When the reaction Al* + 3 F* + 3 SiH4(g) → AlH3(g) + 3 SiH3F(g) at the added Al atom (originally bonded to 5 F) on α-AlF3(01-12) decorated with a single added AlF3 unit (1.92 nm² surface cell) is calculated with ωB97M-V//r²SCAN+rVV10 (remark: r2SCAN+rVV10 missed its lab check on which materials etch), the overall reaction energy per removed atom is 5.06 eV.